DFT results

* Si(100)-(2×1), with one OH and one H on each dimer, and every OH on the same side of the row, O atom (in a molecule with no bond to the surface; bonded to C; accepting an H bond from O) of intact adsorbed CF3COOH, coverage 0.85 per nm²: r2SCAN on r2SCAN+rVV10 geometries (remark: the surface is metastable, as it has a lower form; at best metastable, as a reacted form is lower) Bader effective charge of oxygen in the ground state -1.21 e
* cubic boron nitride in F-43m, B-site C paired with a missing B atom, charge +1, spin 3/2, about Cs symmetry, nucleus: N with 3 B at 1.52 to 1.53 Å, 2.81 Å from the atom with the most spin, mean of 2 alike: DD-PBE0 on HSE06 geometries ¹⁴N isotropic hyperfine coupling constant 16.2 MHz, ¹⁴N anisotropic hyperfine constant b (A∥ = a + 2b) 11.5 MHz, CQ(¹⁴N) 2.58 MHz, N↑ − N↓ in the atom's Voronoi cell 0.653 electrons
* an N vacancy with added H near the interface of Al2SiO5 on GaN(0001), 1.5 Å into the GaN from interface 1, the Ga face, (0001), of GaN against Al2SiO5: TASK (remark: one site in one model; one charge is only metastable; includes a wider rearrangement of the stack; its depth differs with its charge; the same calculation in HSE06 missed its lab check) E(-1/-2) − EV, with EV of GaN 3.50 eV
* 4H-carborundum, C-site Cl, 4H polytype, C(h) site, q = -1, no phonon-carrier scattering, defect concentration 1×10²⁰ cm⁻³, T = 300 K, RTA: HSE06 (partly with r2SCAN force constants) + T-matrix and Boltzmann transport (remark: the same calculation in r2SCAN missed its lab check on dopants that give free carriers; the defect's scattering is probably a little low; from a small supercell, whose images affect the defect strongly) cut-off frequency below which phonon modes account for 50% of the lattice heat conduction 2.6 THz, MFP at the 50% point of the phonon thermal conductivity accumulation function 1900 nm
* Si₀.₅Ge₀.₅(100)-2×1 with one H saturating the dangling bond of each dimer atom, etch step (*Si)GeF3 + HF(g) → *SiH + GeF4(g) (HF breaking the last Ge-Si back bond; once the site has reacted with 2 HF), at the germanium atom originally bound to fluorine at 1.73, 1.75 and 1.75 Å and to silicon at 2.39 Å, with the 2.39 Å bond being cleaved, 1.22 nm² slab model: transition-state theory on HSE06-D3(BJ)//r2SCAN+rVV10 (remark: r2SCAN+rVV10 missed its lab check on barriers; one random arrangement of the alloy) log base 10 of the number of barrier crossings per second per open site from the gas at 25 °C and 1 Torr -28.0, log base 10 of the number of barrier crossings per second per open site from the gas at 250 °C and 1 Torr -14.8, log base 10 of the number of barrier crossings per second per open site from the gas at 600 °C and 1 Torr -7.6, log10 of the elementary-step rate constant in s⁻¹ from the adsorbed state at T = 25 °C -23.9, log10 of the elementary-step rate constant in s⁻¹ from the adsorbed state at T = 250 °C -8.4, log10 of the elementary-step rate constant in s⁻¹ from the adsorbed state at T = 600 °C -0.1
* oxalic acid etching of the Zn-O bond of the Zn(OH)(H₂O)₂-OZn(OH)(H₂O)₂ cluster (model of an In, Ga, Zn or Sn oxide, e.g. IGZO or ITO) in water, 3 added explicit waters, c(etchant) = 1 mol/L, via initial addition of the new group to the metal: ωB97M-V/SMD//B3LYP-D4 (remark: this method missed its lab check; no saddle was found, so a constrained structure stands in for it; includes the metal's uptake of water; the metal may hold too few waters; forms with a further bridge, which can be much lower, were left out) electronic energy of the second transition state (formation of the Zn–O bond) with respect to the isolated reactants -155.6 kJ mol⁻¹
* W solute at the Σ9 (114)[1-10] STGB in fcc Ir, occupying Ir lattice sites, 3.19 solutes per nm²: LAK + Landauer transport (remark: the same calculation in r2SCAN missed its lab check on pure metals' clean boundaries; a lower structure may exist; may not be converged) additional specific resistance due to the solute 0.175 fΩ m², area-specific resistance 0.745 fΩ m², mean electron reflection probability 60.1 %, conductance per area from the Landauer formula 0.8065 ×10¹⁵ S/m²
* β-phase Si₃N₄ (0001) surface with areal densities of 6.0 NH₂/nm² and 6.0 NH/nm², band of the antisymmetric N-H stretch of weakly hydrogen-bonded NH2 bonded to Si (4 modes per cell) at the reacting site before the step N-H* + HfCl4 → N-HfCl3* + HCl, 1.5 nm² surface cell: r2SCAN+rVV10 (remark: such values missed their lab check in r2SCAN+rVV10) intensity-weighted centroid of the harmonic frequencies 3600 1/cm, harmonic frequency ω of the deuterated analog (D for H) 2654 1/cm
* migration of the N atom from a deeper site toward the Si-terminated (021) surface of ZrSi₂, lattice axes ordered c < a < b, the least strongly bound of 9.8 N/nm² adsorbed atoms (6 per cell), the others staying on the surface, from its preferred site 2.58 to 5.16 Å below the surface up to its preferred site in the top 2.58 Å: r2SCAN+rVV10 on rescaled rev-vdW-DF2 geometries (remark: not checked against measurements; the layer reconstructs the surface, and other reconstructions may be lower) overall activation energy (no ZPE) 0.61 eV
* amorphous Ga-Zn oxide (Ga:Zn = 1:2), O atom (bonded to 1 Ga and 2 Zn; 2.90 Å from the defect) at interstitial H (charge +1; as a hydroxyl; nearest metals Zn at 2.2 Å, Ga at 2.5 Å, Zn at 2.5 Å, Zn at 2.9 Å and Ga at 3.0 Å): HSE06 on r2SCAN geometries (remark: such values missed their lab check; a learned potential made the glass) C_Q (e²qQ/h) of ¹⁷O 4.64 MHz
* Si2N2O in Cmc21, Cr on Si's site, net spin 3 μB at charge -3 and 4 μB at charge -4: DD-r2SCAN + one-dimensional multiphonon theory with HSE06 coupling (remark: one charge is never the lowest (negative U); the same atoms are lower as another defect; the spin is unsure; an unsure charge correction; the repulsion is overstated; such values missed their lab check badly, and real capture can be far faster) direct multiphonon electron capture cross-section at 300 K, charge state -3 1.2e-23 cm²
* m-hafnium dioxide, Hf-site Ba paired with Hf-site W, charge -2, spin 1, about C1 symmetry, nucleus: Hf with 7 O at 2.04 to 2.24 Å, 3.35 Å from the atom with the most spin: DD-PBE0 on HSE06 geometries N↑ − N↓ in the atom's Voronoi cell 0.006 electrons